First-principles data

| crystal | space group | method | result |
|---|---|---|---|
| BaCeI2Br2 | C2/c | r²SCAN+U | avg. Bader charge (Ba) 1.55 e; avg. Bader charge (Ce) 1.45 e; avg. Bader charge (I) -0.72 e; avg. Bader charge (Br) -0.78 e |
| Y3Zn3Si2 | Cmcm | r2SCAN | avg. Bader charge (Y) 1.65 e; avg. Bader charge (Zn) -0.77 e; avg. Bader charge (Si) -1.33 e |
| Sm2Ti2O7 | Fd-3m | r2SCAN | avg. Bader charge (Sm) 2.22 e; avg. Bader charge (Ti) 2.38 e; avg. Bader charge (O) -1.31 e |
| CsPaH2F8 | P-3 | r2SCAN | avg. Bader charge (Cs) 0.95 e; avg. Bader charge (Pa) 3.27 e; avg. Bader charge (H) 0.76 e; avg. Bader charge (F) -0.72 e |
| Rb2Cu3NpF12 | C2 | r²SCAN+U+rVV10 | avg. Bader charge (Rb) 0.93 e; avg. Bader charge (Cu) 1.45 e; avg. Bader charge (Np) 2.77 e; avg. Bader charge (F) -0.75 e |
| PrIr2Ge2 (praseodymium iridium germanide) | P4/nmm | r2SCAN | avg. Bader charge (Pr) 1.68 e; avg. Bader charge (Ir) -1.12 e; avg. Bader charge (Ge) 0.28 e |
| BaGd2PdO5 (barium gadolinium palladium oxide) | P4/mbm | r2SCAN | avg. Bader charge (Ba) 1.54 e; avg. Bader charge (Gd) 2.11 e; avg. Bader charge (Pd) 0.74 e; avg. Bader charge (O) -1.30 e |
| In3NpCl7 | Cm | r²SCAN+U | avg. Bader charge (In) 0.82 e; avg. Bader charge (Np) 2.36 e; avg. Bader charge (Cl) -0.69 e |